DFT results

crystal & symmetry & system & theory & result \\
\hline
Al$_{2}$AsIn$_{2}$P$_{3}$ & P$\bar{4}$m2 & - & PBE0 & calculated band gap 2.9 eV \\
KAgN2S6 & R3m & - & DFT-LDA & calculated band gap 0.0 eV \\
Al$_{2}$GaInN$_{4}$ & C2/m & at 7.5 GPa & PBEsol on HSE06 bands with spin–orbit coupling & electron mobility at 300 K (mean over directions) 341.5 cm²/(V s) \\
ZrGeO4 & Cmmm & - & DFT-LDA & mean electron effective mass 0.38 electron masses \\
Cl$_{2}$INa & P6$_{3}$/mmc & - & PBEsol+D3(BJ) & volume 30 Å³ per atom \\
Zr6Ga2Al & P-62m & - & r2SCAN meta-GGA & resistivity from phonons at 300 K (in the basal plane) 174.8 μΩ cm; resistivity from phonons at 300 K (along c) 67.42 μΩ cm; electron-phonon coupling constant λ 0.765; electrons' mean free path at 300 K 1.542 nm \\
CGa$_{2}$Ti$_{6}$ & P4/mmm & +2% uniaxial strain along [001] & r2SCAN meta-GGA & lowest optical phonon at the zone centre (negative if imaginary) 136.1 cm⁻¹ \\
C$_{2}$SiTi & R3m & at 3 GPa & r2SCAN meta-GGA & change in volume -1.516 % \\
KAgSnF6 & P312 & - & DFT (PBEsol) & shear modulus (Hill average) 8.15 GPa; Young's modulus (Hill average) 21.82 GPa; elastic constant C11 46.15 GPa; elastic constant C12 32.45 GPa; elastic constant C13 15.04 GPa \\
CHfNV & I$\bar{4}$m2 & - & HSE06 hybrid DFT & calculated band gap 0.0 eV \\
Pt5AlP & P4/mmm & - & DFT (PBEsol) & formation energy -0.6 eV per atom \\
Ba3Pb2SnS6 & C2 & - & PET-MAD-S 1.6 (machine-learned potential) & highest zone-centre vibration of the computed cell 242.0 cm⁻¹; energy of mixing from Ba5SnS6 and Pb5SnS6 in the C2/m structure 0.072 meV/atom \\